Co₃Si (space group P6₃/mmc), (10-10)-plane biaxial strain: +3% | PET-MAD-S 1.6 (machine-learned potential) | strain-induced change in total energy: 25.49 meV/atom | mean biaxial stress (tension positive): 12.87 GPa
La₂Co₂GeSi (space group P4mm) | GGA-PBEsol | S-wave velocity of the polycrystalline material: 2.204 km/s | Debye characteristic temperature from elastic data: 271.7 K
Ti₄ZnCoN₂ (space group Amm2), (010)-plane biaxial strain: -2.4% | GGA-PBEsol | near-Fermi-level density of states (DOS, window half-width ≈ 0.2 eV): 0.576 states/eV per atom | strain-induced change in total energy: 19.09 meV/atom | mean biaxial stress (tension positive): -11.20 GPa
MgPbSn₂Te₄ (space group P2/m), (001)-plane biaxial strain: +3% | GGA-PBEsol (remark: without LO-TO splitting) | highest optical phonon frequency at Γ: 157 cm⁻¹
Rh₂Au₃ (space group I4/mmm) | r2SCAN meta-GGA (remark: doubtful: two programs disagree under PBEsol) | net magnetic moment μ: 0.39 μ_B/atom
Ba₄SSe₃ (space group P4/mmm) | GLLB-SC (remark: doubtful) | CBM effective mass: 0.44 m0
Au2In2BiSb (space group P-4m2), +3% biaxial strain in the (001) plane | r²SCAN+SOC | computed band gap: 0.00 eV
AgZn₂I₅ (space group P1), P = 4.5 GPa | r²SCAN+D3(BJ)-ATM | computed Eg^dir: 2.725 eV
Ti2MoZn3 (space group P4/mmm) | PBEsol+DMFT | maximum PM-phase persistent d-shell moment: 0.434 μB | largest unscreened (instantaneous) d-shell local moment: 1.748 μB | effective mass enhancement: 1.440
VP (space group P6₃/mmc), initial structure: wurtzite | GGA-PBEsol | product of resistivity and electron mean free path in the ab plane: 24.53 10⁻¹⁶ Ω m² | ρλ along the c-axis: 9.752 10⁻¹⁶ Ω m² | energy relative to the NiAs-type phase: 455.9 meV/atom
Ni₃InSn₂ (space group Cmmm) | GGA-PBEsol | near-Fermi-level density of states (DOS, window half-width ≈ 0.4 eV): 0.420 states/eV per atom
NbNiSi (space group Imma) | HISS | average volume per atom: 12.8 A^3/atom
AlB₂N₂P (space group I-4m2) | mBJ | hole conductivity effective mass (directional harmonic mean): 0.488 m0
Cs₂KInBrCl₃ (space group Pm) | r2SCAN meta-GGA | highest Gamma-point phonon wavenumber of the calculated cell: 135.9 cm⁻¹ | ΔH_mix relative to Cs₂KInBr₄ (P2/m) and Cs₂KInCl₄ (P2/m): 3.095 meV/atom
In2Ga2PSb3 (space group P3m1), +1.6% uniaxial strain along [0001], other dimensions held | r²SCAN+rVV10 | strain-induced change in total energy: 2.732 meV/atom | axial stress under uniaxial loading (tensile positive): 1.833 GPa
B2 LiPd, +3% biaxial strain parallel to (111), zero out-of-plane strain | PET-MAD-S 1.6 (machine-learned potential) (remark: without LO-TO splitting) | highest optical phonon frequency at Γ: 376 cm⁻¹
LaNiRuGe2 (space group I-4m2) | GGA-PBEsol | product of resistivity and electron mean free path in the ab plane: 21.17 10⁻¹⁶ Ω m² | ρλ along the c-axis: 9.863 10⁻¹⁶ Ω m² | ν_VRH: 0.277 | longitudinal sound speed in the polycrystalline material: 5.037 km/s | S-wave velocity of the polycrystalline material: 2.796 km/s | Debye characteristic temperature from elastic data: 356.4 K
TaNi₂Si₂ (space group I4/mmm) | GGA-PBEsol | average volume per atom: 12.6 A^3/atom
Cu₂CdGeSe₃Te (space group Cm), uniaxially strained by +0.5% along [010] | HSE06 hybrid DFT | computed Eg^dir: 0.814 eV | strain-induced change in total energy: 0.129 meV/atom | axial stress under uniaxial loading (tensile positive): 0.341 GPa
MnFeF₆ (space group R-3) | BLYP (remark: not the ground state) | near-Fermi-level density of states (DOS, window half-width ≈ 0.2 eV): 0.780 states/eV per atom | spin polarization ratio near the Fermi energy: -22.23 % | maximum spin magnetic moment on a single atom: 3.863 μB
Ta₂Al₃Si (space group Fmmm) | HSE06 hybrid DFT | computed band gap: 0.00 eV
Ti2Si (space group P-62m) | GGA-PBEsol | ΔHf: -0.74 eV per atom
Cd7Se3Te4 (space group R3m) | Stillinger-Weber (force field) (remark: without LO-TO splitting) | highest optical phonon frequency at Γ: 243 cm⁻¹
Rb4SiCN4 (space group C2/m) | GGA-PBEsol | compression modulus: 26 GPa